Calculated properties

PBEsol+DMFT predicts that CrSb3S8 (space group R-3m, No. 166) has a largest lasting moment of a d shell in the paramagnet of 2.452 μB and a largest instantaneous moment of a d shell of 2.903 μB. PBEsol+DMFT predicts that tetragonal SrCuO2 has a largest lasting moment of a d shell in the paramagnet of 0.148 μB, a largest instantaneous moment of a d shell of 0.745 μB and a mass enhancement of the quasiparticles of 1.553. PBEsol+DMFT predicts that Co4PdPt4Ni4 (space group I4/m, No. 87) has a largest lasting moment of a d shell in the paramagnet of 1.288 μB, a largest instantaneous moment of a d shell of 1.791 μB and a mass enhancement of the quasiparticles of 2.503. PBEsol+DMFT predicts that a substitutional Sn impurity at the Ge site in Cu2Sb-type manganese aluminum germanide (space group P4/nmm, No. 129) (12.5% Sn-doped) has a largest lasting moment of a d shell in the paramagnet of 1.953 μB and a largest instantaneous moment of a d shell of 2.574 μB. PBEsol+DMFT gives elpasolite Rb2NaCrF6(110) surface (5.9-Å-thick slab) a largest lasting moment of a d shell in the paramagnet of 2.922 μB and a largest instantaneous moment of a d shell of 3.006 μB. PBEsol+DMFT gives a substitutional Pt impurity at the Ni site in NbNi3Se4 (space group P-43m, No. 215) (on 1 of 12 sublattice sites) a largest lasting moment of a d shell in the paramagnet of 0.386 μB and a largest instantaneous moment of a d shell of 1.669 μB. PBEsol+DMFT gives a neutral Ga vacancy in Sc2CoGa (space group P4/mmm) (32-atom cell) a largest lasting moment of a d shell in the paramagnet of 0.554 μB and a largest instantaneous moment of a d shell of 1.518 μB. PBEsol+DMFT gives Fe8Ni(110) surface (space group I4/mmm, No. 139) (11.9-Å-thick slab) a largest lasting moment of a d shell in the paramagnet of 2.526 μB and a largest instantaneous moment of a d shell of 2.748 μB. PBEsol+DMFT predicts that Fe5Co4(110) surface (space group I4/mmm, No. 139) (11.9-Å-thick slab) has a largest lasting moment of a d shell in the paramagnet of 2.598 μB and a largest instantaneous moment of a d shell of 2.797 μB. PBEsol+DMFT gives Mn substituting for B in cubic BAs (space group F-43m) (1 in 27) a largest lasting moment of a d shell in the paramagnet of 4.035 μB and a largest instantaneous moment of a d shell of 4.169 μB. PBEsol+DMFT gives a substitutional Co impurity at the P site in AgCu2PS4 (space group Pmn2_1, No. 31) (on 1 of 4 sublattice sites) a largest lasting moment of a d shell in the paramagnet of 0.165 μB and a largest instantaneous moment of a d shell of 1.441 μB. PBEsol+DMFT predicts that Fe substituting for Si in orthorhombic ZnSiN2 (space group Pna21) (12.5% Fe) has a largest lasting moment of a d shell in the paramagnet of 3.794 μB and a largest instantaneous moment of a d shell of 3.928 μB. PBEsol+DMFT predicts that FeCo5Ga2 (space group I4/mmm, No. 139) has a largest lasting moment of a d shell in the paramagnet of 2.528 μB and a largest instantaneous moment of a d shell of 2.755 μB. PBEsol+DMFT predicts that a substitutional P impurity at the C site (site 1 of 6) in Hf2Mo2C3Si (space group P3m1, No. 156) (16.7% P-doped) has a largest lasting moment of a d shell in the paramagnet of 0.192 μB and a largest instantaneous moment of a d shell of 1.754 μB. PBEsol+DMFT gives oP10-chromium tetraboride a largest lasting moment of a d shell in the paramagnet of 0.000 μB, a largest instantaneous moment of a d shell of 1.769 μB and a mass enhancement of the quasiparticles of 1.113. PBEsol+DMFT gives iron trigallide (space group P4_2/mnm, No. 136) a largest lasting moment of a d shell in the paramagnet of 0.058 μB and a largest instantaneous moment of a d shell of 1.638 μB. PBEsol+DMFT predicts that a (110)-oriented film of strontium pyrovanadate (≈12-Å-thick layer with the outermost O substituted by Se, indices in the ordered crystal's lattice basis) has a largest lasting moment of a d shell in the paramagnet of 0.046 μB and a largest instantaneous moment of a d shell of 1.530 μB. PBEsol+DMFT gives a substitutional Mg impurity at the Cu site (site 1 of 2) in Cu2NiSnO4 (space group P2/m, No. 10) (on 1 of 8 sublattice sites) a largest lasting moment of a d shell in the paramagnet of 1.895 μB and a largest instantaneous moment of a d shell of 1.926 μB. PBEsol+DMFT predicts that a neutral Ni vacancy (next to 6 Cu and 6 Ni) in Ni7Cu2 (space group P-31m) (27-atom cell) has a largest lasting moment of a d shell in the paramagnet of 0.388 μB and a largest instantaneous moment of a d shell of 1.036 μB. PBEsol+DMFT predicts that a substitutional Cu impurity at the Bi site (7-fold site) in β-bismuth niobate (on 1 of 4 sublattice sites) has a largest lasting moment of a d shell in the paramagnet of 0.022 μB and a largest instantaneous moment of a d shell of 0.818 μB. PBEsol+DMFT predicts that a substitutional Co impurity at the Fe site in Sr2FeAsO6 (space group I4/m, No. 87) (on 1 of 4 sublattice sites) (remark: not the ground state) has a largest lasting moment of a d shell in the paramagnet of 4.641 μB and a largest instantaneous moment of a d shell of 4.676 μB. PBEsol+DMFT gives Rh4Ni(0001) surface (space group R-3m, No. 166) (10.7-Å-thick slab) a largest lasting moment of a d shell in the paramagnet of 0.282 μB, a largest instantaneous moment of a d shell of 1.348 μB and a mass enhancement of the quasiparticles of 1.450. PBEsol+DMFT gives Sc3CoCu2(010) surface (space group Cmmm, No. 65) (13.4-Å-thick slab) a largest lasting moment of a d shell in the paramagnet of 0.195 μB, a largest instantaneous moment of a d shell of 1.446 μB and a mass enhancement of the quasiparticles of 1.118. PBEsol+DMFT predicts that Al substituting for Zn in FeIr2Zn (space group P4/mmm) (1 in 8) has a largest lasting moment of a d shell in the paramagnet of 1.488 μB and a largest instantaneous moment of a d shell of 2.228 μB. PBEsol+DMFT gives PtPdAgGa (space group P4mm, No. 99) a largest lasting moment of a d shell in the paramagnet of 0.014 μB and a largest instantaneous moment of a d shell of 0.673 μB. PBEsol+DMFT predicts that the (010) surface of La2Co2Ge2N (space group C2/m) (3.9 Å film) has a largest lasting moment of a d shell in the paramagnet of 0.404 μB, a largest instantaneous moment of a d shell of 1.520 μB and a mass enhancement of the quasiparticles of 1.432. PBEsol+DMFT gives PtPdNi4 (space group F-43m, No. 216) a largest lasting moment of a d shell in the paramagnet of 0.569 μB and a largest instantaneous moment of a d shell of 1.046 μB. PBEsol+DMFT gives La2CoPdGe2N2 (space group P-4m2) a largest lasting moment of a d shell in the paramagnet of 0.223 μB, a largest instantaneous moment of a d shell of 1.432 μB and a mass enhancement of the quasiparticles of 1.272. PBEsol+DMFT gives Cd substituting for Ge in Heusler FeCo2Ge (space group Fm-3m) (1 in 8) a largest lasting moment of a d shell in the paramagnet of 2.579 μB and a largest instantaneous moment of a d shell of 2.764 μB. PBEsol+DMFT predicts that MoVS3Te (space group P-6m2, No. 187) has a largest lasting moment of a d shell in the paramagnet of 0.539 μB and a largest instantaneous moment of a d shell of 1.832 μB. PBEsol+DMFT gives 1T-titanium diselenide a largest lasting moment of a d shell in the paramagnet of 0.044 μB and a largest instantaneous moment of a d shell of 1.469 μB. PBEsol+DMFT predicts that a substitutional Zn impurity at the Mn site in CsCl-type NiMn (12.5% Zn-doped) has a largest lasting moment of a d shell in the paramagnet of 3.531 μB and a largest instantaneous moment of a d shell of 3.683 μB.